GST (Ge2Sb2Te5) (Cm, #8), (010) facet, 12.0 Å film by r2SCAN => mean distance to the nearest neighbour 2.776 Å, distance between the film's outermost nuclei 9.683 Å, shortest distance between two atoms 2.715 Å
Pd3PtSe8 (R-3, #148) by MACE-MPA-0 (machine-learned potential) => volume 20.3 Å³ per atom
TaC (P63mc), (10-10) surface, 11.8 Å film by PBEsol (remark: doubtful) => density of states within about 0.2 eV of the Fermi level 0.364 states/eV per atom
MoWS3Se (P3m1, #156), Bi_{Se} defect (next to 3 Mo), 1 in 6 by PBE+D3(BJ) => computed widest gap near the Fermi level 0.408 eV, computed gap between filled and empty levels 0.000 eV